DFT results

compound & space group & method & lowest optical phonon at the zone centre (negative if imaginary) [cm⁻¹] \\
\hline
Ta$_{3}$Hf$_{4}$ & I4/mmm & DFT-r2SCAN & 52.65 \\
Y$_{2}$TaP$_{3}$O & Immm & DFT-HSE06 & -114.0 \\
Cu$_{4}$Cd$_{3}$GeBi$_{4}$ & P$\bar{4}$3m & PET-OMAD-S (machine-learned potential) & 44.87 \\
W$_{5}$Ta$_{4}$Co & P4/mmm & PET-OMat-S (machine-learned potential) & 40.22 \\